When Cr2HoKO8 (#164) is calculated with DFT (r2SCAN) (remark: 4f levels left out), the calculated direct band gap is 2.90 eV.
When BaMgAg2Zn2 (P-3m1) is calculated with DFT (r2SCAN) (remark: metallic, and in good metals electrons carry most of the heat), the Pugh's ratio B/G is 2.55, the longitudinal sound velocity is 3.52 km/s, the transverse sound velocity is 1.79 km/s, the average elastic wave velocity vm is 2.00 km/s, the Debye characteristic temperature is 209 K and the lower limit of lattice thermal conductivity is 0.48 W/(m K).
We ran r2SCAN+rVV10 on Ca2Sn3Bi3 (P-62m) and found that its highest zero-field quadrupole resonance frequency of the Bi nuclei is 45.1 MHz.
When In5Ru2Y4 (#10) is calculated with DFT (r2SCAN), the nearest-neighbour Y–Ru distance is 2.76 angstrom, the nearest-neighbour Ru–In distance is 2.82 angstrom and the minimum In–In interatomic distance is 2.98 angstrom.
We ran r2SCAN+rVV10 on C11H12N2O2 (#4) and found that its volume is 9 Å3/atom.
We ran r2SCAN+U on MnPbF6 (#225) and found that its calculated direct band gap is 2.98 eV and its calculated band gap with SOC is 2.85 eV.
When BiAuCa4 (#11) is calculated with hybrid DFT (HSE06), the calculated band gap with SOC is 0.00 eV.
We ran DFT (r2SCAN) on Ir3VHf4 (#139) (remark: metallic, and in good metals electrons carry most of the heat) and found that its Pugh's ratio B/G is 2.89, its longitudinal sound velocity is 4.15 km/s, its transverse sound velocity is 2.02 km/s, its average elastic wave velocity vm is 2.27 km/s, its Debye characteristic temperature is 261 K and its lower limit of lattice thermal conductivity is 0.68 W/(m K).
We ran DFT (r2SCAN) on AlGaSr3Ge2 (#44) and found that its occupation n_4s per Ga atom is 1.2, its occupied Ga 4s band centre relative to EF is -6.80 eV, its occupation n_4p per Ga atom is 2.6, its occupied Ga 4p band centre relative to EF is -2.59 eV, its occupation n_3p per Al atom is 2.5 and its occupied Al 3p band centre relative to EF is -2.82 eV.
When Np2LaTl3Se6 (#12) is calculated with r2SCAN+rVV10, the mh* along a is 0.82 m_0, the hole effective mass along b is 0.86 m_0 and the hole effective mass mh* normal to the (001) plane is 15 m_0.
When Pd16Mg6Si7 (#225) is calculated with DFT (r2SCAN), the nearest-neighbour Pd–Si distance is 2.43 angstrom and the nearest-neighbour Mg–Pd distance is 2.78 angstrom.
When AlGa2PdCa (#44) is calculated with DFT (r2SCAN), the calcium 3d density of states at the Fermi energy per eV per calcium atom is 0.32, the palladium 4d density of states at the Fermi energy per eV per palladium atom is 0.19, the gallium 4s density of states at the Fermi energy per eV per gallium atom is 0.042, the gallium 4p density of states at the Fermi energy per eV per gallium atom is 0.38 and the aluminum 3p density of states at the Fermi energy per eV per aluminum atom is 0.31.
We ran hybrid DFT (HSE06) on double perovskite AlNaK2H6 and found that its calculated direct band gap is 3.94 eV and its calculated band gap with SOC is 3.49 eV.
When C16H12Mn3N2O16 (#2) is calculated with r2SCAN+rVV10, the shear modulus is 17.3 GPa, the modulus of elasticity is 44.7 GPa, the transverse contraction ratio is 0.29, the theoretical density is 2.30 g cm⁻³, the bulk modulus −V(∂P/∂V) is 31.7 GPa and the universal elastic anisotropy index is 4.4.
We ran r2SCAN+rVV10 on C13H15NO4 (#2) and found that its nearest-neighbour C–H distance is 1.08 angstrom, its nearest-neighbour C–N distance is 1.28 angstrom, its minimum C–C interatomic distance is 1.33 angstrom and its nearest-neighbour C–O distance is 1.35 angstrom.
We ran r2SCAN+U on PbV6O11 (Cc) and found that its effective electron mass at 21° to the a* axis is 7.7 m_0, its electron effective mass along an axis tilted 3 degrees from [10−1] is 14 m_0 and its me* along b is 30 m_0.
When Mn2TeSe3 (Pm) is calculated with r2SCAN+rVV10, the EFG Vzz (Te) is -4.50 ×10²¹ V/m² and the EFG asymmetry parameter η at the Te site is 0.28.
We ran DFT (r2SCAN) on Hg5Pd2 (#127) and found that its R at λ = 450 nm is 55 %, its R at λ = 550 nm is 56 %, its R at λ = 633 nm is 60 % and its R at λ = 650 nm is 61 %.
We ran hybrid DFT (HSE06) on TlMo(AsO4)2 (P-1) and found that its maximum absolute site-projected moment within Mo spheres is 0.53 μ_B.
When BiZr2 (#12) is calculated with DFT (r2SCAN), the EFG Vzz (Bi) is 8.58 ×10²¹ V/m², the EFG asymmetry parameter η at the Bi site is 0.20, the magnitude of CQ(Bi) is 87.6 MHz and the highest zero-field quadrupole resonance frequency of the Bi nuclei is 14.5 MHz.
We ran DFT (r2SCAN) on Pd4Cu3SrO12 (#204) and found that its shear modulus is 59.6 GPa, its modulus of elasticity is 163 GPa, its transverse contraction ratio is 0.37, its theoretical density is 7.05 g cm⁻³, its bulk modulus −V(∂P/∂V) is 205 GPa and its universal elastic anisotropy index is 0.03.
When calcium phosphide (#12) is calculated with r2SCAN+rVV10, the Pugh's ratio B/G is 1.87, the longitudinal sound velocity is 5.81 km/s, the transverse sound velocity is 3.25 km/s, the average elastic wave velocity vm is 3.61 km/s, the Debye characteristic temperature is 359 K and the lower limit of lattice thermal conductivity is 0.76 W/(m K).
When SnW2O8 (P2/c) is calculated with DFT (r2SCAN), the bulk modulus B0 is 118 GPa.
When Ga3NiCa3Si2 (#189) is calculated with DFT (r2SCAN), the spectral position of the reflectivity minimum is 720 nm and the minimum reflectance of the dip is 51 %.
When In3Mg6La2 (#189) is calculated with DFT (r2SCAN), the magnitude of CQ(In) is 130 MHz and the highest zero-field quadrupole resonance frequency of the In nuclei is 21.5 MHz.
We ran r2SCAN shifted to the HSE06 gap on Pu2CeNa3S6 (#12) and found that its calculated offset of the absorption onset above the band gap is 0.42 eV, its absorption threshold for vertical transitions at α = 10 μm⁻¹ is 3.85 eV, its direct optical absorption coefficient α at λ = 589 nm is 0.00 per μm and its ideal PCE at 0.5 μm absorber thickness (direct transitions only) is 7.4 %.
When BiAu6Ag (#123) is calculated with DFT (r2SCAN), the nearest-neighbour Ag–Au distance is 2.89 angstrom, the minimum Au–Au interatomic distance is 2.89 angstrom and the nearest-neighbour Au–Bi distance is 3.01 angstrom.
We ran r2SCAN+U on PbVO5P (#2) and found that its CBM effective mass is 7.70 m_0.
When GaInCa (#186) is calculated with DFT (r2SCAN), the real part of the dielectric function at 633 nm is 15 and the imaginary part of the dielectric constant at a wavelength of 633 nm is 64.
We ran hybrid DFT (HSE06) on RbBBr4 (#63) and found that its calculated band-gap energy is 5.9 eV.
When CoCuYBaO5 (#129) is calculated with r2SCAN+U, the electron effective mass in the ab plane is 0.66 m_0.
We ran DFT (r2SCAN) on Al8Rh2Mn (#71) and found that its bulk modulus B0 is 131 GPa.